Calculated properties

Calculations on a surface Al atom (bonded to H and 9 Al; 0.2 Å above the adsorbate-free surface's top heavy atom) beside the adsorbed product of the step N2H4 → NHNH2* + H* (N2H4 dissociates at a bond to H) on clean Al(111) (coverage 0.91 per nm²) with r²SCAN on r²SCAN+rVV10 geometries (remark: the product may have lower forms) yield a net Bader charge of the aluminum atom in the ground state of 0.75 e and a Bader charge of Al with the core hole (hole charge included) of -0.62 e.
With r²SCAN, we obtain for C on O's site next to Zr on Al's site in α-Al2O3 (R-3c) (charge -1) an average net Bader charge of 2 aluminum atoms at a distance of 2.2 Å from the defect centre of 2.46 e, an average net Bader charge of 3 oxygen atoms at a distance of 2.3 Å from the defect centre of -1.60 e, a QTAIM charge of a single O atom 2.4 Å away from the defect centre of -1.59 e, a QTAIM charge of a single Al atom 2.6 Å away from the defect centre of 2.46 e, a QTAIM charge of a single O atom 2.8 Å away from the defect centre of -1.68 e and a Bader charge on a single O atom at 3.1 Å from the defect centre, the lower of 2 distinct values there of -1.68 e.
Calculations on a Sc–N defect pair (Sc_{Al}–N_{i}) in wurtzite AlN (#186) (charge -1, atom: Al with 5 N at 1.88 to 1.93 Å, 1.9 Å from the defect) with r²SCAN yield a net Bader charge on Al in the ground state of 2.42 e and a defect-induced change in the Bader charge on aluminum of 0.02 e.